First-principles data

When ordered In0.25Ga0.75As0.5Sb0.5 (R3m, rhombohedral) ((11-20) plane strained biaxially by +3%, remaining dimensions unchanged) is calculated with DFT (r2SCAN) (remark: without LO-TO splitting), the maximum zone-center phonon frequency (no LO-TO splitting) is 234 cm^-1.
When VSnO4 (Cmmm, orthorhombic) is calculated with PBE0, the net spin moment is 0.17 μB per atom.
We ran DFT (PBEsol) on MgCd3SeTe3 (Pmm2) (-2% uniaxial strain along [010]) and found that its E_strained − E_unstrained is 1.656 meV/atom and its uniaxial stress (tension positive) is -0.824 GPa.
We ran HISS on Mg4LaAg (P4/mmm, tetragonal) (remark: without LO-TO splitting) and found that its maximum zone-center phonon frequency (no LO-TO splitting) is 244 cm^-1.